Computed values

tetragonal V5GeSi2 (No. 140) was studied in r2SCAN meta-GGA, where its average energy of a set of vacancies equals 1.90 eV. Within r2SCAN+rVV10, the (211) CsCl-type HfRh surface is found to have an electron work function of 3.90 eV. Within r2SCAN meta-GGA, the (20-21) surface of Ca2InN (P63/mmc) is found to have an E_surf of 0.57 J/m^2. Within RPBE, the (010) orthorhombic Zr3InC surface (No. 63) is found to have an adsorption energy of atomic hydrogen at the GGA-RPBE level of -0.61 eV. A neutral vacant O site (Vac_O) in trigonal CoAs2O6 (No. 162) (O-rich conditions) was studied in r2SCANh, where its formation energy equals 4.02 eV. the (112) tetragonal LaZn3Si surface (No. 107) was studied in r2SCAN meta-GGA, where its E_surf equals 1.16 J/m^2. Within HSE06 hybrid DFT, Ca3Cu12RhSn16O48 (P1) (remark: the magnetic order is undecided) is found to have a maximum local magnetic moment of 2.11 μ_B, a saturation magnetic polarisation J_s of 0.12 T and an energy of the lowest non-ferromagnetic order relative to the ferromagnetic state of -2 meV per magnetic atom. tetragonal AgCuInGaTe4 (No. 82) was studied in HSE06+D3, where its E_form equals -0.32 eV per atom. In the lab, Bi2S3 (Pnma) shows a cohesive energy of 2.89 eV per atom (heats of formation). In the lab, Bi2S3 (bismuthinite, Pnma) shows a density of 6.78 g/cm³. Within r2SCAN+rVV10, rhombohedral bismuth sulfide (Bi2S3) (No. 166) is found to have a crystal density of 6.52 g/cm^3, a ΔE vs. competing phases of 33 meV per atom and an atomisation energy per atom of 3.29 eV per atom. monoclinic BaRh2Si9 (No. 15) was studied in HSEsol, where its calculated min. direct gap equals 0.56 eV, its bandgap calculated with spin–orbit coupling (SOC) equals 0.35 eV, its crystal density equals 4.90 g/cm^3 and its ΔE vs. competing phases equals -24 meV per atom. SrIrIn2 (Cmcm) was studied in DFT (PBEsol), where its magnetic moment per atom equals 0.00 μ_B/atom. tetragonal Mg4VO5 (No. 87) was studied in r2SCAN meta-GGA, where its bulk modulus equals 172 GPa.